DFT results

PET-MAD-S 1.6 (machine-learned potential) gives CoNi₅S₈ [F4̄3m] a V/N of 14.6 Å3/atom.

SevenNet-0 (machine-learned potential) predicts that Co₂IrNb₂Ru₃ [Pmm2] has a V/N of 14.1 Å3/atom.

HSE06+D3 gives C₄H₇N₃Te₂ [P2₁/c] (remark: doubtful: the cells may differ in a second way, such as a distortion that only some of them made, so their differences needn't come from the stated change) a V/N of 13.5 Å3/atom.

SevenNet-0 (machine-learned potential) gives GaMn [I4̄m2] (remark: not the ground state) a V/N of 14.6 Å3/atom.

hybrid DFT (HSE06) gives Mn₃Nb₂Pt [P6₃/mmc] a V/N of 13.7 Å3/atom.

DFT (PBEsol) predicts that InPd₂Sr [Pmma] ((001) plane strained biaxially by -2%) has a V/N of 21.5 Å3/atom.

r²SCAN+D3(BJ)-ATM predicts that TaAs [I41md] (+2% uniaxial strain along [100]) has a V/N of 17.3 Å3/atom.

DFT (PBEsol) predicts that AsBaBiMg₂ [P3m1] (ordered Cm structure with 50% unlike-atom pairs) has a V/N of 29.9 Å3/atom.

DFT (PBEsol) predicts that B₃Fe₂Ni [R32] has a V/N of 8.2 Å3/atom.

DFT (LDA) gives Ar [P63/mmc] (at 8 GPa) a V/N of 21.2 Å3/atom.

DFT (PBEsol) predicts that Ge₂Pt₂Y [I4/mmm] has a V/N of 18.1 Å3/atom.

DFT (r2SCAN) predicts that ScAl6GaN8 [P3m1] (+2.4% uniaxial strain along [0001]) has a V/N of 11.2 Å3/atom.

DFT (r2SCAN) gives FeIn2SnO6 [R-3] (spins ferromagnetic) a V/N of 12.4 Å3/atom.

DFT (PBEsol) gives CsKSeTe [P3m1] (uniaxially strained by +2.4% along [112̄0]) a V/N of 42.1 Å3/atom.

rev-vdW-DF2 gives MoTe₄Ti [P6̄m2] a V/N of 26.1 Å3/atom.

DFT (r2SCAN) gives BaBi₄CaMn₄ [Pm] (remark: not the ground state) a V/N of 28.1 Å3/atom.